crystal; space group; case; method; CBM depth below vacuum [eV]
BeGeN2; Pna21, orthorhombic; (010) facet, 14.8 Å slab; vdW-DF2; 3.8
In3GaAl2N6; C2, monoclinic; (100) facet, 5.0 Å slab; MS0; 4.1
Tl2ZnSiTe4; I-42m; (100) surface, 4.2 Å film; HSE06 hybrid DFT; 4.4
AcAt3; P63/m; (0001) surface, 7.4 Å film; SCAN+rVV10; 3.4
Ge2PtS2Te2; -; two-dimensional (2D) nanosheet; DFT (PBEsol); 4.9
Pb4CdS5; I4; (110) surface, 19.4 Å film; DFT (PBEsol); 3.4
CsRbCd2P2; P-3m1, trigonal; (11-20) facet, 11.0 Å slab; HISS; 2.4
Cd3SSeTe; Cc, monoclinic; (010) facet, 7.5 Å slab; r²SCAN+D4; 4.0